When the (101) twin boundary in monoclinic HfO<sub>2</sub> with Zr substituted on a Hf site (charge state 0, one solute atom per 0.82 nm²) is calculated with PBEsol (remark: not checked against measurements), the E<sub>seg</sub>,min (from a substitutional site in bulk HfO<sub>2</sub>, negative if bound) is -0.04 eV.